{"compound": "second intermediate in the aqueous cleavage of the Si-Si bond of Si(OH)3-SiH2F (a cluster model of silicon) by HF", "system": "3 further explicit waters, etchant at 1 mol/L, associative path; at this point: with the bond broken and a new group on the center", "method": "ωB97M-V/SMD//B3LYP-D4", "partial charge on the central Si from IAO population analysis [e]": 2.00, "leaving-silicon IAO charge [e]": 0.28, "WBI(Si–F, new bond)": 0.62}
{"compound": "second intermediate in the aqueous cleavage of the Si-Si bond of SiH(OH)-Si on an edge of a ten-atom cage cut from silicon and capped with H, as on a (100) face (a cluster model of silicon) by HF2⁻ with NH4⁺", "system": "3 further explicit waters, etchant at 1 mol/L, its parts already together, associative path; at this point: with the bond broken and a new group on the center", "method": "ωB97M-V/SMD//B3LYP-D4", "partial charge on the central Si from IAO population analysis [e]": 1.29, "leaving-silicon IAO charge [e]": -0.38, "WBI(Si–F, new bond)": 0.61}
{"compound": "second intermediate in the aqueous cleavage of the Si-H bond of Si(OH)-H on an edge of a ten-atom cage cut from silicon and capped with H, as on a (100) face (a cluster model of silicon) by water (helped by NH3)", "system": "3 further explicit waters, etchant at 1 mol/L, associative path; at this point: with the bond broken and a new group on the center", "method": "ωB97M-V/SMD//B3LYP-D4", "partial charge on the central Si from IAO population analysis [e]": 1.11, "leaving-hydrogen IAO charge [e]": -0.51}
{"compound": "intermediate in the aqueous cleavage of the Si-C bond of Si(OH)-CH2 at a corner of the cage Si4(CH2)6, whose other corners bear H (a cluster model of SiC) by acid hydrolysis with H3O⁺", "system": "3 further explicit waters, etchant at 1 mol/L, dissociative path; at this point: with the bond broken and nothing in its place", "method": "ωB97M-V/SMD//B3LYP-D4", "partial charge on the central Si from IAO population analysis [e]": 1.59, "leaving-carbon IAO charge [e]": -0.87}
{"compound": "the second transition state in the aqueous cleavage of the Si-Ge bond of Si(GeH3)2(OH)-GeH3 (a cluster model of SiGe) by water (helped by H3PO4)", "system": "3 further explicit waters, etchant at 1 mol/L, direct path with no adduct; at this point: 2 H transfers", "method": "ωB97M-V/SMD//B3LYP-D4", "partial charge on the central Si from IAO population analysis [e]": 1.09, "leaving-germanium IAO charge [e]": -0.11}
{"compound": "third transition state in the aqueous cleavage of the Si-Si bond of Si(OH)3-SiH2PH2 (a cluster model of phosphorus-doped silicon) by HF2⁻", "system": "3 further explicit waters, etchant at 1 mol/L, associative path; at this point: H transfer", "method": "ωB97M-V/SMD//B3LYP-D4", "partial charge on the central Si from IAO population analysis [e]": 1.96, "leaving-silicon IAO charge [e]": 0.01}
{"compound": "third transition state in the aqueous cleavage of the Si-Si bond of SiHF-Si on an edge of a ten-atom cage cut from silicon and capped with H, as on a (100) face (a cluster model of silicon) by HF2⁻ with NH4⁺", "system": "3 further explicit waters, etchant at 1 mol/L, its parts already together, associative path; at this point: Si-O forms and H transfer", "method": "ωB97M-V/SMD//B3LYP-D4", "partial charge on the central Si from IAO population analysis [e]": 1.36, "leaving-silicon IAO charge [e]": -0.28, "Wiberg bond index (WBI) for the incipient Si–O bond": 0.04}